Calculated properties

Within r2SCAN+D3(BJ)-ATM, the (010) face of Mg-Sc-Sn compound Mg2ScSn3 (space group Cmmm) (14.3 Å film) is found to have a N(E) within ~0.2 eV of E_F of 0.394 states/eV per atom.
Within DFT (r2SCAN), the v_Nb (q = 0) defect (site 5 of 5) in Ta-Nb-Mo compound TaNb14Mo (space group P4/mmm) (32-atom cell) is found to have a mean outward relaxation of the nearest neighbours around the defect of -0.137 Å and a largest displacement magnitude among host-lattice atoms of 0.177 Å.
The Se_I defect (site 1 of 3) in ordered Cs0.2Rb0.8I (space group Immm) (1 in 15) was studied in DFT (r2SCAN), where its computed largest E_g near the Fermi energy equals 3.092 eV and its computed HOMO-LUMO energy gap ΔE_HL equals 0.824 eV.
Within DFT (PBEsol), a neutral Sr vacancy in Sr2Fe3O3S2 (space group Pbam) (40-atom cell) is found to have a N(E) within ~0.4 eV of E_F of 0.589 states/eV per atom, a spin polarization near E_F of -28.31 %, a total spin magnetic moment of the cell of 42.81 μB and a highest spin magnetic moment among all atomic sites of 3.111 μB.
The (010) face of francium rubidium oxide (FrRbO4) (space group C2/m) (8.5 Å film) was studied in DFT (r2SCAN), where its N(E) within ~0.2 eV of E_F equals 1.936 states/eV per atom.
The Sn_Al defect in Mg-Sc-Ru-Al compound MgSc2Ru4Al (space group P4/mmm) (1 in 4) was studied in AM05, where its N(E) within ~0.4 eV of E_F equals 1.024 states/eV per atom.
Within hybrid DFT (HSE06), the Cu_Al (q = 0) defect (site 1 of 4) in W-Mo-Cu-Al compound WMoCuAl9 (space group P312) (36-atom cell, from the pure elements) (remark: doubtful: it includes the strain energy of another functional's geometry) is found to have a defect formation energy of 0.73 eV.
Within N12-SX, the (010) face of magnesium zinc oxide (Mg2ZnO3) (space group Cmmm) (6.4 Å film) is found to have an electron affinity of 2.06 eV.
Within hybrid DFT (HSE06), a (110) film of Pd3In2Sb (about 12 Å thick (on the ordered crystal's own axes), with Cd for the outermost In) is found to have a work function φ of 4.54 eV.
Within hybrid DFT (HSE06), the In_Mg defect in Mg-La-Y compound MgLaY (space group I4mm) (1 in 9) is found to have a N(E) within ~0.4 eV of E_F of 1.000 states/eV per atom.
The Zn_Ga defect in Rh-Pt-Ga compound RhPtGa4 (space group P4/mmm) (1 in 16) was studied in DFT (PBEsol), where its lattice constant a equals 4.126 Å, its c-axis lattice parameter equals 5.945 Å, its average distance from the dopant site to its 10 nearest neighbors equals 2.775 Å and its lattice volume change on a per-atom basis equals -0.201 %.
NiCu7Zn4 (space group P-1) was studied in r2SCAN+rVV10, where its N(E) within ~0.4 eV of E_F equals 0.324 states/eV per atom.
the Ba-Rh-Pd-Bi compound BaRhPdBi2 (space group P-1) was studied in OFR2, where its N(E) within ~0.4 eV of E_F equals 0.605 states/eV per atom.
The S_As defect (site 1 of 4) in CdIn4As4Se (space group R3m) (1 in 16) was studied in DFT (LDA), where its computed HOMO-LUMO energy gap ΔE_HL equals 0.000 eV.
Cd2Hg3Se2S3 (space group Cm) was studied in DFT (PBEsol), where its lattice constant a equals 7.302 Å, its b equals 4.225 Å, its c-axis lattice parameter equals 17.41 Å, its density ρ equals 6.748 g/cm³, its average nearest-neighbor distance equals 2.557 Å and its mean S–neighbor distance (4 nearest neighbors) equals 2.554 Å.
A (0001)-cut slab of Ag-Ga compound Ag3Ga2 (about 11 Å thick, with Al for the outermost Ga) was studied in DFT (PBEsol) (remark: doubtful: the cells may differ in a second way, such as a distortion that only some of them made, so their differences needn't come from the stated change), where its N(E) within ~0.2 eV of E_F equals 0.317 states/eV per atom.